1. HfZrIn [Ima2, orthorhombic]: PBE (remark: doubtful: it includes the strain energy of another functional's geometry) formation enthalpy -0.04 eV/atom
2. rock-salt NdSe [Fm-3m]: PBE ρ 6.740 g/cm^3, mean nearest-neighbour distance 3.018 Å, unit-cell edge length a 6.037 Å, mean bond length between the Se site and its 6 nearest neighbours 3.018 Å [measured: a = 5.879 Å (NaCl type)]
3. Ga6AlP2As5 [Cm, monoclinic], -0.5% [100] uniaxial strain: PBE distance from Al to its farthest first-shell neighbor 2.476 Å, average lateral strain 0.145 %
4. BeSc2P2Se [P-6m2]: PET-OMat-S (machine-learned potential) lowest optical-branch frequency at the BZ center (negative for an imaginary mode) 58.13 cm-1
5. potassium iron trifluoride [P4/mmm, tetragonal], shear strain of +3% between the [001] and [110] directions: PET-OMat-S (machine-learned potential) E_strain 0.940 meV/atom, shear component of the stress tensor 0.677 GPa
6. B20 NiSi [P213]: MACE-MPA-0 (machine-learned potential) Hill shear modulus 65.34 GPa, aggregate Young's modulus Y (VRH) 175.7 GPa, elastic stiffness coefficient c11 271.4 GPa, elastic stiffness coefficient c12 146.9 GPa, elastic stiffness coefficient c44 67.48 GPa, ν_VRH 0.345 [measured: NiSi (Pnma): Young's modulus 132 GPa (average for polycrystalline thin film)]
7. YHg [Pm-3m], -1% biaxial strain in the (001) plane: rSCAN density of states within about 0.2 eV of the Fermi energy 0.808 states/eV per atom, ⟨v_F⟩ 4.499 10⁵ m/s, E_strain 1.483 meV/atom, half-trace of the in-plane stress tensor (compression negative) -0.847 GPa
8. TaHfC2 [C2/m, monoclinic]: revPBE+SOC (remark: doubtful) density of states within about 0.4 eV of the Fermi energy 0.284 states/eV per atom
9. Lu3GaN4 [Pm-3m, cubic]: MACE-MPA-0 (machine-learned potential) K_0 192 GPa
10. LiPSe2 [Cc, monoclinic]: PBE lowest optical-branch frequency at the BZ center (negative for an imaginary mode) 60.09 cm-1
11. HfZrNbS6 [P3m1, trigonal]: PBE+D3(BJ) formation enthalpy -1.46 eV/atom
12. tellurium [Pm-3m, cubic], (110) plane strained biaxially by +0.75%: MS2 density of states within about 0.2 eV of the Fermi energy 0.561 states/eV per atom, E_strain 0.726 meV/atom, half-trace of the in-plane stress tensor (compression negative) 0.412 GPa